{"formula": "Re3TcC2", "sg": "P-6m2", "xc": "r²SCAN", "surface formation energy of the most favourable termination of the easiest face at the C-rich extreme [J/m2]": 3.24}
{"formula": "Ti9Si2C8", "sg": "P-3m1", "case": "rich: C", "xc": "r²SCAN", "surface formation energy of the most favourable termination of the easiest face at the C-rich extreme [J/m2]": 1.86, "work function Φ for the most stable facet and termination at the C-rich limit [eV]": 5.07}